Calculated properties

a-GaZnO (Ga:Zn = 5:1), O atom (bonded to 2 Ga and 1 Zn at 1.80 to 1.95 Å), defect-free, quenched sample 7 by LAK on r²SCAN geometries (remark: such values missed their lab check; a learned potential made the glass) => ¹⁷O C_Q 4.00 MHz
CuCl dissociation (CuCl* → Cu* + Cl*) on Al-terminated θ-CuAl$_2$(001) carrying 6.2 preadsorbed C$_2$H$_5$ per square nanometre, 1.46 nm² cell by rev-vdW-DF2 (remark: this method missed its lab check on clean surfaces' barriers; the surface itself rearranges; the layer has a lower arrangement that the search missed) => barrier height from the adsorbed reactant to the transition state 0.58 eV
(0001)-oriented β-Si$_3$N$_4$ with 6.0 OH and 6.0 NH surface species per nm², band of the bend of NH bonded to two Si (mixed with the antisymmetric Si-N stretch of NH bonded to two Si; 2 modes per cell) at the reacting site after the step O-H* + HfCl4 → O-HfCl3* + HCl, 1.5 nm² cell by HSE06-D3(BJ) (remark: such values missed their lab check in r2SCAN+rVV10; the product may have lower forms) => harmonic vibrational frequency (intensity-weighted average) 1201 cm⁻¹
4H-SiC (space group P63mc), vanadium (V, which isn't a vacancy) on Si's site, 4H polytype, charge 0, spin 1/2, on the quasi-cubic site of Si, about Cs symmetry, nucleus: Si with 4 C at 1.87 to 1.90 Å, 3.13 Å from the atom with the most spin, mean of 4 alike by HSE06 hybrid DFT (remark: the isotropic part lacks core polarization) => ²⁹Si principal hyperfine coupling constant (smallest in magnitude) -21.5 MHz, intermediate-magnitude principal value of the ²⁹Si hyperfine tensor -21.8 MHz, largest-magnitude principal value of the ²⁹Si hyperfine tensor -26.4 MHz
HZO (HfZrO$_4$) (space group Pc, monoclinic), Si$_{Hf}$-C$_{O}$ pair, polar orthorhombic phase, Hf and Zr in alternate (001) planes, charge +1, spin 1/2, on the O site with 2 Hf and 1 Zr at a mean 2.11 Å, about C1 symmetry, nucleus: Hf with 7 O at 2.09 to 2.24 Å, 3.11 Å from the atom with the most spin by DD-PBE0 on HSE06 geometries => integrated spin magnetization in the atom's Voronoi volume 0.009 electrons
elementary step SiH$_4$(ads) + Cl(ads) → SiH$_3$(ads) + HCl(ads) on Si-terminated CoSi$_2$(111) at a precoverage of 9.9 Cl nm⁻², 1.12 nm² cell by r²SCAN+rVV10//rev-vdW-DF2 (remark: the same calculation in rev-vdW-DF2 missed its lab check on clean surfaces' barriers; the surface itself rearranges; the layer rearranges into a lower form than its reference; the layer has a lower arrangement that the search missed; the barrier may be too high, as the path starts above the reactants' lowest state; the layer rearranges into a higher form than its reference, and a lower one may exist; may include a further rebuilding of the surface) => activation energy relative to the separately adsorbed reactants 3.33 eV
a-GaZnO (Ga:Zn = 1:1), Ga atom (bonded to 4 O; 3.93 Å from the defect) at an O vacancy (charge +2; the missing O was bonded to 2 Ga and 1 Zn; nearest metals Ga at 2.0 Å, Ga at 2.4 Å, Zn at 2.7 Å, Ga at 3.5 Å and Ga at 3.7 Å) by r2SCAN meta-GGA (remark: not checked against measurements; a learned potential made the glass; without the cell's charged background, about 0.2 eV higher per unit of positive charge; with the core hole its sign may differ) => initial-state ΔBE(Ga 1s) vs. the Ga mean in the defect-free film 0.42 eV, initial-state Ga 1s core-level binding energy shift relative to the same atom in the defect-free structure -0.10 eV
gas-phase protolysis Sc(acac)3 + HCl → Sc(acac)2Cl + Hacac, Hacac: acetylacetone (enol), acac: acetylacetonate by ωB97X-D3(BJ) => Δ$_r$S(298 K, 1 bar) 42.8 J/(mol K), zero-point energy difference (products minus reactants) 13.4 kJ/mol